Crystal, System, Functional, Remark, Result
amorphous In-Zn oxide (In:Zn = 5:1), "O atom (neighbours Zn at 1.86 Å (which has 4 O), Zn at 2.01 Å (5 O), In at 2.12 Å (5 O), In at 2.27 Å (5 O); 2.72 Å from the defect) at an O vacancy (charge 0; the missing O was bonded to 2 In and 2 Zn; nearest metals In at 1.6 Å, Zn at 1.9 Å, In at 2.2 Å, Zn at 2.7 Å and In at 3.8 Å)", LAK on r2SCAN geometries, such values missed their lab check; a learned potential made the glass; it may ionize in a larger cell, quadrupole coupling C_Q of ¹⁷O 1.11 MHz; field-gradient asymmetry η 0.47
amorphous In-Ga-Zn oxide (In:Ga:Zn = 3:2:1), "O atom (bonded to 1 In and 2 Ga; to 2 In and 2 Ga without the defect; 2.35 Å from the defect) at an O vacancy (charge +2; the missing O was bonded to 1 In and 2 Ga; nearest metals Ga at 1.9 Å, Ga at 2.1 Å, In at 2.1 Å, In at 3.3 Å and Ga at 3.5 Å)", LAK on r2SCAN geometries, such values missed their lab check; a learned potential made the glass; includes a lasting rearrangement of the glass, quadrupole coupling C_Q of ¹⁷O 4.51 MHz
amorphous Ga-Zn oxide (Ga:Zn = 1:1), "O atom (neighbours Ga at 1.90 Å (which has 4 O), Zn at 1.99 Å (4 O), Zn at 2.15 Å (5 O), Zn at 2.21 Å (4 O); 2.55 Å from the defect) at an O vacancy (charge 0; the missing O was bonded to 2 Ga and 1 Zn; nearest metals Zn at 1.5 Å, Ga at 1.6 Å, Ga at 2.5 Å, Zn at 3.0 Å and Ga at 3.3 Å)", HSE06 on r2SCAN geometries, such values missed their lab check; a learned potential made the glass, quadrupole coupling C_Q of ¹⁷O -4.88 MHz; field-gradient asymmetry η 0.50
amorphous In-Ga-O with In:Ga = 1:5, "O atom (bonded to 1 In and 2 Ga; 2.82 Å from the defect) at an O vacancy (charge +2; the missing O was bonded to 1 In and 2 Ga; nearest metals Ga at 2.5 Å, In at 2.7 Å, In at 3.4 Å, Ga at 3.6 Å and Ga at 3.7 Å)", r2SCAN, such values missed their lab check; a learned potential made the glass; includes a lasting rearrangement of the glass, quadrupole coupling C_Q of ¹⁷O 5.20 MHz; field-gradient asymmetry η 0.66
amorphous Ga-Zn-O with Ga:Zn = 1:2, "O atom (bonded to 2 Ga and 1 Zn; 3.99 Å from the defect) at interstitial H (charge -1; as H on metal; nearest metals Zn at 1.6 Å, Zn at 1.8 Å, Ga at 3.2 Å, Ga at 3.4 Å and Zn at 3.5 Å)", LAK on r2SCAN geometries, such values missed their lab check; a learned potential made the glass; usually not the lowest form at this charge; includes a lasting rearrangement of the glass, quadrupole coupling C_Q of ¹⁷O 5.79 MHz
amorphous In-Zn oxide (In:Zn = 2:1), "O atom (bonded to 3 In; 2.83 Å from the defect) at interstitial H (charge -1; as H on metal; nearest metals Zn at 1.9 Å, In at 2.0 Å, Zn at 2.1 Å, Zn at 2.8 Å and In at 3.3 Å)", HSE06 on r2SCAN geometries, such values missed their lab check; a learned potential made the glass; usually not the lowest form at this charge, quadrupole coupling C_Q of ¹⁷O 3.84 MHz
amorphous In-Ga-Zn-O (In:Ga:Zn = 1:3:6), "O atom (bonded to 1 Ga and 3 Zn at 1.87 to 2.24 Å), non-defective cell, melt-quench realization 7", LAK on r2SCAN geometries, "such values missed their lab check; a learned potential made the glass; the sign means little, as η is near 1", quadrupole coupling C_Q of ¹⁷O 2.96 MHz
amorphous In-Ga-O with In:Ga = 2:1, "O atom (bonded to 3 In; 3.37 Å from the defect) at interstitial H (charge -1; as a hydroxyl; nearest metals In at 2.8 Å, In at 2.9 Å, Ga at 2.9 Å, In at 3.0 Å and In at 3.1 Å)", LAK on r2SCAN geometries, "such values missed their lab check; a learned potential made the glass; metals trap two of the electrons, and in HSE06 such forms are almost never as stable as charge +1; includes a lasting rearrangement of the glass", quadrupole coupling C_Q of ¹⁷O 5.39 MHz
amorphous In-Ga-Zn-O (In:Ga:Zn = 2:1:3), "O atom (bonded to 2 In and 1 Zn; 3.38 Å from the defect) at an O vacancy (charge 0; the missing O was bonded to 2 In and 1 Zn; nearest metals In at 1.7 Å, In at 2.2 Å, Zn at 2.4 Å, In at 3.0 Å and In at 3.1 Å)", HSE06 on r2SCAN geometries, such values missed their lab check; a learned potential made the glass, quadrupole coupling C_Q of ¹⁷O 5.70 MHz
Ga2O3 in the amorphous phase, "O atom (bonded to 3 Ga; 1.44 Å from the defect) at an O vacancy (charge 0; the missing O was bonded to 4 Ga; nearest metals Ga at 2.0 Å, Ga at 2.1 Å, Ga at 2.3 Å, Ga at 2.3 Å and Ga at 3.1 Å)", r2SCAN, such values missed their lab check; a learned potential made the glass, quadrupole coupling C_Q of ¹⁷O 5.17 MHz; field-gradient asymmetry η 0.04
In2O3 in the amorphous phase, "O atom (bonded to 4 In; 3.38 Å from the defect) at an O vacancy (charge +2; the missing O was bonded to 4 In; nearest metals In at 2.1 Å, In at 2.3 Å, In at 2.6 Å, In at 2.7 Å and In at 3.3 Å)", LAK on r2SCAN geometries, "such values missed their lab check; a learned potential made the glass; the sign means little, as η is near 1", quadrupole coupling C_Q of ¹⁷O 1.16 MHz
amorphous Ga-Zn-O with Ga:Zn = 5:1, "O atom (bonded to 2 Ga and 1 Zn; 3.84 Å from the defect) at interstitial H (charge +1; as a hydroxyl; nearest metals Ga at 2.4 Å, Zn at 2.6 Å, Ga at 2.6 Å, Zn at 3.1 Å and Ga at 3.1 Å)", r2SCAN, such values missed their lab check; a learned potential made the glass; includes a lasting rearrangement of the glass, quadrupole coupling C_Q of ¹⁷O 5.68 MHz; field-gradient asymmetry η 0.42